Q: What does harmonic transition-state theory on RPBE//rev-vdW-DF2 give for decomposition of adsorbed SiHOH to adsorbed OH and adsorbed SiH on the Mo(111) surface?
A: The log10 k<sub>fwd</sub> (s⁻¹) at 200 °C is 10.3, the log10 k<sub>fwd</sub> (s⁻¹) at 300 °C is 10.8, the log10 k<sub>fwd</sub> (s⁻¹) at 400 °C is 11.2 and the 300 °C reverse rate constant per site at unit coverages, log10(k/s⁻¹) is 7.8.

Q: What does harmonic transition-state theory on RPBE//rev-vdW-DF2 give for cyclo[C(CH<sub>2</sub>CH<sub>3</sub>)CH(O)CHCHCHCH]* → cyclo[C(CH<sub>2</sub>CH<sub>2</sub>)CH(O)CHCHCHCH]* + H* on Ru(10-11)?
A: The log10 k<sub>fwd</sub> (s⁻¹) at 200 °C is 5.0, the log10 k<sub>fwd</sub> (s⁻¹) at 300 °C is 6.2, the log10 k<sub>fwd</sub> (s⁻¹) at 400 °C is 7.0 and the 300 °C reverse rate constant per site at unit coverages, log10(k/s⁻¹) is 6.3.